HgSe2 (P3121) was studied in r2SCAN+rVV10, where its bulk elastic modulus equals 24 GPa.
pyrochlore Y2Mn2O7 was studied in r2SCAN+U, where its bulk elastic modulus equals 205 GPa.
In experiments on IrN2 (P21/c), the bulk modulus is 428 GPa. Within r2SCAN meta-GGA, arsenopyrite-type iridium pernitride is found to have a bulk elastic modulus of 367 GPa.
Hg3As4O8 (P21/c) was studied in r2SCAN+rVV10, where its bulk elastic modulus equals 32 GPa.
CdSnP2 (Pna21) was studied in r2SCAN meta-GGA, where its bulk elastic modulus equals 64 GPa.
When PbMoO4 (I41/a) is measured, the bulk modulus is 72 GPa. Within r2SCAN meta-GGA, PbMoO4 (lead molybdate) (I4_1/amd) is found to have a bulk elastic modulus of 70 GPa.
PtSnO4 (P2/c) was studied in r2SCAN meta-GGA, where its bulk elastic modulus equals 216 GPa.
ZnIn2O2F4 (P42/mnm) was studied in r2SCAN+rVV10, where its bulk elastic modulus equals 136 GPa.
Within r2SCAN meta-GGA, Mo4ReSi3 (I4/mcm) is found to have a bulk elastic modulus of 268 GPa.
Tl2PbS2 (R-3m) was studied in r2SCAN+rVV10, where its bulk elastic modulus equals 30 GPa.
Within r2SCAN meta-GGA, perovskite SrVO3 is found to have a bulk elastic modulus of 198 GPa.
Within r2SCAN meta-GGA, AgBiS2 (silver bismuth sulfide) (Pnma) is found to have a bulk elastic modulus of 40 GPa.